Calculated properties

Calculations on a (101̄1) slab of Pt-Cu compound Pt₂Cu (space group R3̄m, rhombohedral) (11.6 Å thick) with r²SCAN yield an average nearest-neighbor distance of 2.563 angstrom, a film thickness (nucleus to nucleus) of 9.142 angstrom and a minimum nearest-neighbour distance of 2.549 angstrom.
Calculations on the (101̄0) ordered W₁.₅Mo₁.₅Al surface (space group R32, rhombohedral) (10.1 Å thick) with HISS yield a computed VBM–CBM gap of 0.00 eV.
Calculations on a neutral Cu antisite on the Pt site (CuPt) in Pt-Cu-In compound Pt₂CuIn (space group I4/mmm, tetragonal) (cell size N_atoms = 32) with r²SCAN yield an average displacement of first-nearest-neighbor atoms away from the defect site of -0.024 angstrom and a largest atomic shift in the host crystal of 0.065 angstrom.
With r2SCAN+rVV10, we obtain for neutral interstitial C (Cᵢ) in calcium ruthenium phosphide (CaRu₂P₂) (space group I4/mmm, tetragonal) (cell size N_atoms = 25) a D(E) averaged from about 0.4 eV below to about 0.4 eV above E_F of 0.324 states/eV per atom.
Calculations on a (100) film of strontium palladium silicide (SrPd₄Si₄) (ca. 8 Å thick, in the ordered crystal's own setting, outermost Pd sites occupied by Ni) with r²SCAN yield a D(E) averaged from about 0.2 eV below to about 0.2 eV above E_F of 0.306 states/eV per atom.
Calculations on titanium vanadium silicide (Ti₂VSi₃) (space group Amm2, orthorhombic) with BEEF-vdW yield a D(E) averaged from about 0.4 eV below to about 0.4 eV above E_F of 0.685 states/eV per atom.
With DD-RSH-CAM, we obtain for BeAg2SnS4 (space group I-4) a computed largest energy gap near the Fermi level of 2.468 eV and a computed gap between the highest occupied and lowest unoccupied levels of 2.468 eV.
With LDA, we obtain for an Al-on-Ge substitution (AlGe) in alpha-ThSi2-type LaGe₂ (space group I4₁/amd, tetragonal) (on 1 of 20 sublattice sites) (remark: doubtful: it includes the strain energy of another functional's geometry) a substitutional energy of 0.01 eV.